DFT results

one-shot HSE06 on r2SCAN+rVV10 orbitals and geometries gives a free-standing (100) film of 6 cation layers cut from antipolar orthorhombic (Pbca) ZrO2 (indexed on a 10.1 × 5.3 × 5.1 Å cell, with 1 H2O taken up on each face per 27 Å² cell) (remark: the same calculation in r2SCAN+rVV10 missed its lab check) an E_surf (mean of both faces, relative to the crystal and free H2O at 0 K) of 0.8 J/m^2 and a ΔE_ads per H₂O vs. the bare slab (exothermic if negative) of -1.656 eV.

PBEsol on r2SCAN+rVV10 geometries gives a slab model of the monoclinic HfO₂ (1̄11) surface (P21/c, free-standing, 5 cation layers) (44 Å² surface cell, 4 HF added to each of the top and bottom faces) (remark: not checked against measurements) an E_surf (mean of both faces, relative to the crystal and free HF at 0 K) of -1.0 J/m^2, a ΔE vs. bulk m-phase (P21/c) and free HF at 0 K of -273.1 meV per cation and a ΔE_ads per HF vs. the bare slab (exothermic if negative) of -1.484 eV.